Simulation summary

crystal & system & method & remark & result \\
\hline
wurtzite GaN with Mg on 16.7% of the cation sites and Hf on 16.7% of the cation sites & (0001) film at 0% biaxial strain, one quasi-random Ga32Mg8Hf8N48 cell, lowest unconstrained path found for polarization reversal in 48 formula units & r²SCAN & not checked against measurements & polarization reversal barrier 84.6 meV per formula unit \\
Pca2_1 ZrO$_2$:(La,Sc) with 6.25% La and 6.25% Sc on the cation sublattice and 3.12% charge-compensating V_O on the O sublattice & stress-free, one quasi-random Zr28La2Sc2O62 cell, uniform polarization reversal with oxygen crossing the cation planes, through Pbcm & PBEsol & not checked against measurements; a more distorted form of the stress-free polar phase is lower & polarization reversal barrier 126.5 meV per formula unit; energy difference between the reversed and initial states at fixed dopant positions -7.4 meV per formula unit; P$_s$ along c (ΔP/2) 68.4 μC/cm2 \\
Ce-doped polar orthorhombic HfO$_2$ (Pca2₁) with Ce on 12.5% of cation sites & (001) film at -2% biaxial strain, one quasi-random Hf28Ce4O64 cell, uniform polarization reversal through the tetragonal structure & r²SCAN & not checked against measurements & polarization reversal barrier 62.7 meV per formula unit; energy difference between the reversed and initial states at fixed dopant positions 5.2 meV per formula unit; P$_s$ along c (ΔP/2) 52.6 μC/cm2 \\
polar orthorhombic (Pca21) HfO2 with Mg on 6.25% of the cation sites and Mo on 6.25% of the cation sites & stress-free, one quasi-random Hf28Mg2Mo2O64 cell, lowest unconstrained path found for polarization reversal in 32 formula units & PBEsol & not checked against measurements; the saddle is unconfirmed & polarization reversal barrier 38.8 meV per formula unit \\
Sr-substituted polar orthorhombic Hf$_{0.5}$Zr$_{0.5}$O$_2$ with Sr on 3.12% of cation sites and 1.56% of the O sites vacant to compensate it & (111) film at +2% biaxial strain, one quasi-random Zr16Hf15SrO63 cell, lowest unconstrained path found for polarization reversal in 32 formula units & r²SCAN & not checked against measurements & polarization reversal barrier 23.0 meV per formula unit \\
wurtzite GaN co-doped with Ca (25% of cation sites) and Ge (25% of cation sites) & stress-free, one quasi-random Ga24Ca12Ge12N48 cell, lowest unconstrained path found for polarization reversal in 48 formula units & LDA & not checked against measurements & polarization reversal barrier 59.2 meV per formula unit \\
wz-ZnO with a cation-site Be concentration of 8.33% & (0001) film at -3% biaxial strain, one quasi-random Zn44Be4O48 cell, uniform polarization reversal through the layered hexagonal structure & r²SCAN & not checked against measurements & polarization reversal barrier 343.7 meV per formula unit; energy difference between the reversed and initial states at fixed dopant positions 0.1 meV per formula unit; P$_s$ along c (ΔP/2) 100.4 μC/cm2 \\
polar orthorhombic (Pca21) Hf0.5Zr0.5O2 with Ba on 3.12% of the cation sites and compensating vacancies on 1.56% of the O sites & (001) film at -2% biaxial strain, one quasi-random Zr16Hf15BaO63 cell, uniform polarization reversal with oxygen crossing the cation planes, through Pbcm & HSE06 on r²SCAN+rVV10 geometries & not checked against measurements & polarization reversal barrier 144.9 meV per formula unit \\
polar orthorhombic (Pca21) HfO2 with Sc on 3.12% of the cation sites and H on 1.56% of the anion sites & stress-free, one quasi-random Hf31ScO63H cell, uniform polarization reversal through the tetragonal structure & r²SCAN & not checked against measurements & polarization reversal barrier 81.7 meV per formula unit; energy difference between the reversed and initial states at fixed dopant positions 2.8 meV per formula unit; P$_s$ along c (ΔP/2) 51.0 μC/cm2 \\
Ca-substituted polar orthorhombic HfO$_2$ with Ca on 6.25% of cation sites and 3.12% of the O sites vacant to compensate it & (111) film at 0% biaxial strain, one quasi-random Hf30Ca2O62 cell, uniform polarization reversal through the tetragonal structure & r²SCAN+rVV10 & not checked against measurements; the tetragonal structure is distorted & polarization reversal barrier 58.3 meV per formula unit; energy difference between the reversed and initial states at fixed dopant positions 42.7 meV per formula unit; P$_s$ along c (ΔP/2) 44.7 μC/cm2; spontaneous polarization along the film normal 25.9 μC/cm2 \\
wurtzite AlN with Zn on 16.7% of the cation sites and Zr on 16.7% of the cation sites & (0001) film at -2% biaxial strain, one quasi-random Al32Zn8Zr8N48 cell, uniform polarization reversal through the layered hexagonal structure & PBEsol & not checked against measurements & polarization reversal barrier 408.4 meV per formula unit; energy difference between the reversed and initial states at fixed dopant positions -7.6 meV per formula unit; P$_s$ along c (ΔP/2) 129.6 μC/cm2 \\
polar orthorhombic (Pca21) HfO2 with La on 3.12% of the cation sites and P on 3.12% of the cation sites & stress-free, one quasi-random Hf30LaPO64 cell, lowest unconstrained path found for polarization reversal in 32 formula units & LDA & not checked against measurements & polarization reversal barrier 19.6 meV per formula unit \\